DFT results

We ran LDA on V₆TeSe [P3] (at 12 GPa) and found that its mean density of states in a window of roughly ±0.4 eV centred on EF is 0.600 states/eV per atom. When LiCa5Zn5Sn [Imm2] is calculated with GAM, the mean density of states in a window of roughly ±0.4 eV centred on EF is 0.580 states/eV per atom. When Ru₂In₃Pb [Fmmm] is calculated with rev-vdW-DF2, the mean density of states in a window of roughly ±0.4 eV centred on EF is 0.582 states/eV per atom. We ran N12 on Y₃Sc₂SiTe₅ [C2/m] (+1.6% biaxial strain in the (010) plane) and found that its mean density of states in a window of roughly ±0.4 eV centred on EF is 0.338 states/eV per atom. We ran optB86b-vdW on AgAuCu₄ [C2/m] (-1.5% uniaxial strain along [010]) and found that its mean density of states in a window of roughly ±0.4 eV centred on EF is 0.280 states/eV per atom. When Mg₄NiPtS₈ [C2/m] (+1.6% uniaxial strain along [100]) is calculated with GGA-PBEsol (remark: doubtful: the average over energy may be far from the value at the Fermi level itself, and can even change the other way), the mean density of states in a window of roughly ±0.4 eV centred on EF is 0.346 states/eV per atom. We ran GAM on Ba2CuNi3P8 [P-4m2] (-3.6% uniaxial strain along [110], other dimensions held) and found that its mean density of states in a window of roughly ±0.4 eV centred on EF is 0.319 states/eV per atom, its E_strain is 11.87 meV atom⁻¹ and its σ (uniaxial, tension positive) is -5.839 GPa. When NbTiW₄CN₅ [Pm] is calculated with HSE, the mean density of states in a window of roughly ±0.4 eV centred on EF is 0.250 states/eV per atom. When NbCo2Ag [Fm-3m] is calculated with rMS-RPBEl, the mean density of states in a window of roughly ±0.4 eV centred on EF is 0.637 states/eV per atom. We ran HSE on Pd₆CuAuIn₂ [P-1] (+1.6% biaxial strain in the (001) plane, other dimensions held) and found that its mean density of states in a window of roughly ±0.4 eV centred on EF is 0.282 states/eV per atom, its E_strain is 8.304 meV atom⁻¹ and its mean biaxial stress (tension positive) is 4.951 GPa. When VF3 [Pm-3m] (spins parallel) is calculated with r²SCAN, the mean density of states in a window of roughly ±0.4 eV centred on EF is 0.606 states/eV per atom, the spin polarization near the Fermi level is 100 % and the highest spin moment of any atom is 1.543 Bohr magnetons. We ran GGA-PBEsol on MnZn6 [Cmmm] and found that its mean density of states in a window of roughly ±0.4 eV centred on EF is 0.486 states/eV per atom, its spin polarization near the Fermi level is -33.08 % and its highest spin moment of any atom is 2.751 Bohr magnetons. When Co₅CuIn₆ [Cmmm] is calculated with HSE, the mean density of states in a window of roughly ±0.4 eV centred on EF is 0.299 states/eV per atom, the spin polarization near the Fermi level is -43.74 % and the highest spin moment of any atom is 1.783 Bohr magnetons. We ran rev-vdW-DF2 on CrAg₂ [I4/mmm] and found that its mean density of states in a window of roughly ±0.4 eV centred on EF is 0.506 states/eV per atom and its highest spin moment of any atom is 3.529 Bohr magnetons. When TaCo₄Ge₆ [I-42m] is calculated with GGA-PBEsol (remark: doubtful: the average over energy may be far from the value at the Fermi level itself, and can even change the other way), the mean density of states in a window of roughly ±0.4 eV centred on EF is 0.561 states/eV per atom. We ran TM on Sc₃P₂Bi [P6₃/mmc] (-3% uniaxial strain along [0001]) (remark: doubtful: the average over energy may be far from the value at the Fermi level itself, and can even change the other way) and found that its mean density of states in a window of roughly ±0.4 eV centred on EF is 0.368 states/eV per atom. We ran GGA-PBEsol on CrSnS2 [R-3m] (spins up-up-down) and found that its mean density of states in a window of roughly ±0.4 eV centred on EF is 0.553 states/eV per atom, its spin polarization near the Fermi level is 18.98 %, its highest spin moment of any atom is 2.477 Bohr magnetons and its total energy with respect to the solution started from parallel spins is -0.851 meV per Cr atom. When LuY₂Fe₉ [R-3m] is calculated with GGA-PBEsol, the mean density of states in a window of roughly ±0.4 eV centred on EF is 1.051 states/eV per atom, the spin polarization near the Fermi level is -11.72 % and the highest spin moment of any atom is 1.873 Bohr magnetons. When TiIrSi [Pnma] is calculated with rev-vdW-DF2, the mean density of states in a window of roughly ±0.4 eV centred on EF is 0.645 states/eV per atom. We ran BEEF-vdW on TaSn₄S₆Se₄ [P3m1] and found that its mean density of states in a window of roughly ±0.4 eV centred on EF is 0.189 states/eV per atom. When Ta₄VW [Pmma] is calculated with GAM, the mean density of states in a window of roughly ±0.4 eV centred on EF is 1.244 states/eV per atom and the total energy with respect to the Pmmm-ordered phase is -0.710 meV atom⁻¹. We ran optPBE-vdW on Ta₄MoRuC₂N₄ [Cm] (+1.5% biaxial strain in the (001) plane) (remark: doubtful: the cells may differ in a second way, such as a distortion that only some of them made, so their differences needn't come from the stated change) and found that its mean density of states in a window of roughly ±0.4 eV centred on EF is 0.459 states/eV per atom, its E_strain is 6.133 meV atom⁻¹ and its mean biaxial stress (tension positive) is 4.143 GPa. We ran LDA on Au₇In₂Ga₂ [C2/m] and found that its mean density of states in a window of roughly ±0.4 eV centred on EF is 0.279 states/eV per atom. When Zr₃TaV₈ [R3m] is calculated with HSE, the mean density of states in a window of roughly ±0.4 eV centred on EF is 1.206 states/eV per atom. We ran r²SCAN on Cr6Al2GaB6 [C2/m] (+3% biaxial strain in the (100) plane, other dimensions held) and found that its mean density of states in a window of roughly ±0.4 eV centred on EF is 0.638 states/eV per atom, its E_strain is 28.91 meV atom⁻¹ and its mean biaxial stress (tension positive) is 15.37 GPa. We ran r²SCAN on Fe2Ni9Cu [P4/mmm] and found that its mean density of states in a window of roughly ±0.4 eV centred on EF is 0.728 states/eV per atom, its spin polarization near the Fermi level is -57.26 % and its highest spin moment of any atom is 3.113 Bohr magnetons. We ran GGA-PBEsol on MnAu7 [Fm-3m] (on the lattice of MnRh7) and found that its mean density of states in a window of roughly ±0.4 eV centred on EF is 0.493 states/eV per atom and its highest spin moment of any atom is 3.686 Bohr magnetons. We ran GGA-PBEsol on FeCoAl₂ [I4/mmm] and found that its mean density of states in a window of roughly ±0.4 eV centred on EF is 1.022 states/eV per atom and its energy measured from that of the P4/mmm ordering with an unlike-pair fraction of 33% is -1.101 meV atom⁻¹. We ran vdW-DF-C09 on anticotunnite magnesium silicide (-1.6% uniaxial strain along [001]) and found that its mean density of states in a window of roughly ±0.4 eV centred on EF is 0.205 states/eV per atom. When L10 PtMn (+1% biaxial strain in the (100) plane) is calculated with GGA-PBEsol (remark: doubtful: the run may have ended in a false, metastable or unconverged electronic or spin state), the mean density of states in a window of roughly ±0.4 eV centred on EF is 0.621 states/eV per atom. We ran MS-PBEl on Au₂SnSb [Fd-3m] (remark: doubtful: the k-mesh, or the interpolation on it, may be too coarse) and found that its mean density of states in a window of roughly ±0.4 eV centred on EF is 0.411 states/eV per atom. When LaFeSnN [P4/nmm] (spins alternating (110) planes) is calculated with r²SCAN, the mean density of states in a window of roughly ±0.4 eV centred on EF is 0.496 states/eV per atom, the highest spin moment of any atom is 2.686 Bohr magnetons and the relative energy vs. the run started from ferromagnetic order is 242.2 meV per Fe atom.